optB88-vdW run on Pt-Ag-Zn compound Pt2AgZn (No. 47), (100) biaxial strain, ε = -2% finished: atomic volume = 15 Å3/atom